Calculated properties

formula; symmetry; system; theory; remark; formation energy E_f [eV]
WTe2; Pmn21; neutral Te vacancy (site 1 of 4), 24-atom cell, Te-rich; PBE+D3(BJ); -; 2.53
NdRh2Si2; I4/mmm; neutral Si vacancy, 25 atoms per supercell, pure elements as reference; GGA-PBEsol; -; 3.49
cubic spinel ZnGa2O4; -; neutral Ga on the Zn site, 28 atoms per supercell, pure elements as reference; GGA-PBEsol; -; 0.87
Ga3AlAs4; Amm2; neutral As-on-Ga antisite (site 1 of 2), 32-atom cell, from the pure elements; PET-OMat-S (machine-learned potential); -; 1.84
NbWSSe3; P3m1; neutral S self-interstitial, 24 atoms per supercell, pure elements as reference; r2SCAN+rVV10; doubtful: it includes the strain energy of another functional's geometry; 2.39
PtPdSi; I-4m2; neutral Pt on the Si site, 24 atoms per supercell, pure elements as reference; LAK; doubtful: it includes the strain energy of another functional's geometry; 3.27
rock-salt SrSe; Fm-3m; neutral Sr vacancy, 32-atom host supercell, Se-rich regime; PET-OMat-S (machine-learned potential); -; 2.20
MgO; Fm-3m; neutral O self-interstitial, 54-atom host supercell, Mg-rich regime; MACE-MPA-0 (machine-learned potential); -; 7.83
ordered GaSe0.75S0.25; P3m1; neutral S self-interstitial, (0001) biaxial strain ε = -2.4%, 32-atom cell, relative to the pure elements; r2SCAN+rVV10; doubtful: it includes the strain energy of another functional's geometry; 1.81
ThCr2Si2-type YIr2Si2; -; neutral N interstitial, 25 atoms per supercell, pure elements as reference; DFT-LDA; -; -0.54
tetragonal SiS2; I-42d; neutral S on the Si site, 24-atom host supercell, Si-rich regime; PET-MAD-S 1.6 (machine-learned potential); -; 5.82
In2AlP2Sb; Imm2; neutral In vacancy (next to 4 P), 30 atoms per supercell, pure elements as reference; AM05; doubtful: it includes the strain energy of another functional's geometry; 3.53